Calculated properties

Calculations on one Ar atom in a-CaMgSi2O6 with transition-state theory on PBE0-D3(BJ) on r2SCAN+rVV10 geometries (remark: not checked against measurements; a learned potential made the glass; uncertain by an order of magnitude or more; a real film may be far more permeable; in some cells a lower path may be missing, or the top is approximate, as no saddle converged) yield a lg P at 25 °C (permeability P in mol/(m·s·Pa), dilute permeant, median over 5 cells) of -55.9, a lg P at 200 °C (permeability P in mol/(m·s·Pa), dilute permeant, median over 5 cells) of -40.6, a lg P at 400 °C (permeability P in mol/(m·s·Pa), dilute permeant, median over 5 cells) of -32.8 and a lg P at 900 °C (permeability P in mol/(m·s·Pa), dilute permeant, median over 5 cells) of -24.8.